DFT (LDA) predicts that HfTiN2 (hafnium titanium nitride) in P4/mmm (remark: doubtful) has an energy of mixing ΔE_mix (reference states: TiN and HfN, both in space group Fm-3m) of 42.56 meV/atom.
DFT-r2SCAN predicts that the (0001) face of α-Bi (11.6 Å film) has an average nearest-neighbour interatomic distance of 3.074 Å, a geometric slab thickness excluding atomic radii of 10.01 Å and a smallest interatomic separation of 3.071 Å.
DFT-PBEsol predicts that Al_i (q = 0) in ScAlN2 (scandium aluminum nitride) in P3m1 (36-atom cell, from the pure elements) has a defect formation energy of 4.94 eV.
DFT-PBEsol gives Hg_Al (next to 8 Al, 1 Nb and 3 Ta) in TaNbAl6 intermetallic in C2/m (1 in 18) a ΔE_sub of 0.99 eV.
DFT-PBE predicts that Cu_Zr in HfZrO4 (hafnium zirconium oxide) in P-4m2 (1 in 4) has a total spin moment m_s of the cell of 3 μB and a largest local magnetic moment (spin contribution) of 0.952 μB.
DFT-r2SCAN predicts that H_i (q = 0) in Al8As7Sb in Pm (32-atom cell) (remark: doubtful) has a total spin moment m_s of the cell of 0.331 μB and a largest local magnetic moment (spin contribution) of 0.043 μB.
PET-MAD-S 1.6 (machine-learned potential) gives Pb2SSe in R-3m an atomic volume of 28.1 Å^3/atom.
PBE+D3(BJ) predicts that a sheet of Zr2N2ClBr in R3m (3 layers) (remark: doubtful) has an electron affinity (EA) of 5.40 eV.
PBEsol+D3(BJ) predicts that Sn2SSe3 in P21/m (remark: doubtful) has an average electron effective mass of 0.33 m_e.
DFT-r2SCAN predicts that TaP (tantalum phosphide) in P-6m2 (remark: doubtful: it includes the strain energy of another functional's geometry) has an E_form of -1.00 eV per atom.
DFT (LDA) predicts that the (110) face of InP (indium phosphide) (8.4 Å film) (remark: doubtful: it includes the strain energy of another functional's geometry) has a γ_surf of 0.80 J/m². Experimentally, the (110) surface of InP (F-43m) has a surface energy of 0.86 J/m² ((110) face, fracture surface energy).
PW91 gives C15 SrIr2 (remark: doubtful: the average over energy may be far from the value at the Fermi level itself, and can even change the other way) an average DOS within approximately ±0.4 eV of the Fermi level of 0.995 states/eV per atom.